Calculated properties

[DFT-LDA] In2CuAu intermetallic [Amm2, no. 38]: D(E) averaged from about 0.2 eV below to about 0.2 eV above EF = 0.330 states/eV per atom
[DFT-LDA] Zr2MoCu intermetallic [Fm-3m, no. 225]: D(E) averaged from about 0.2 eV below to about 0.2 eV above EF = 0.725 states/eV per atom, mean Fermi speed = 4.199 10⁵ m/s